Crystal & System & Method & Remark & Initial-state O 1s core-level binding energy shift relative to the O average in the defect-free film [eV] & Initial-state contribution to the O 1s binding energy shift, referenced to the same atom with no defect present [eV] \\
\hline
amorphous In-Ga-Zn oxide (In:Ga:Zn = 4:1:1) & O atom (bonded to 2 In, 1 Ga and 1 Zn; to 3 In and 1 Ga without the defect; 2.42 Å from the defect) at an O vacancy (charge +2; the missing O was bonded to 2 In and 2 Ga; nearest metals Ga at 2.2 Å, In at 2.3 Å, In at 2.5 Å, Ga at 2.8 Å and Zn at 3.3 Å) & r2SCAN & not checked against measurements; a learned potential made the glass; includes a lasting rearrangement of the glass; without the cell's charged background, about 0.2 eV higher per unit of positive charge; with the core hole its sign may differ & 0.55 & 0.68 \\